First-principles data

crystal; symmetry; system; functional; remark; result
InBa3O; R-3m; Sn on the In site (SnIn), 1 of 7 replaced; r2SCAN; -; "lattice parameter a 7.776 Å; unit-cell parameter c 9.530 Å; ⟨d⟩ from the doped site to its 12 NNs 3.868 Å; relative change in mean atomic volume -0.225 %"
CoCuSnBi; P3m1; (11-20) surface, 8.1 Å film; BEEF-vdW; doubtful: it includes the strain energy of another functional's geometry; surface energy 0.9 J m⁻²